cubic perovskite KNbO₃
functional: PBE
net magnetic moment μ: 0.00 μ_B/atom

AgCuO₂ in P6₃/mmc, #194
functional: r2SCAN
mass per unit volume: 7.22 g/cm³
energy relative to competing phases: -52 meV/atom
E_coh per atom: 3.62 eV/atom

DyAgS₂ in P-3m1, #164
functional: vdW-DF3-opt2
formation energy from the elements: -1.37 eV/atom

BaCuScTe₃ in Cmcm, #63
functional: HSE06
calculated smallest direct gap: 1.28 eV

NbMo3 in Immm
functional: r2SCAN
net magnetic moment μ: 0.00 μ_B/atom

CaCr2P2 in I4/mmm
functional: r2SCAN
net magnetic moment μ: 0.00 μ_B/atom

A15 Cr₃Ir
functional: PBE
shear modulus μ: 106 GPa
modulus of elasticity: 274 GPa

Hf₂NiPt in P2₁/m, #11, non-spin-polarized
functional: r2SCAN
volume: 17.4 A^3/atom

Sr₂SbI in P6₃/mmc, #194
functional: r2SCAN+rVV10
formation energy from the elements: -1.56 eV/atom

Li₇Si₂B₃O₁₂ in P-4, #81
functional: HSE06
calculated E_gap: 7.66 eV

KBaBiWO₆ in F-43m, #216
functional: HSE06
calculated smallest direct gap: 3.03 eV

NaRuWO6 in R3
functional: r2SCAN+rVV10
formation energy from the elements: -1.80 eV/atom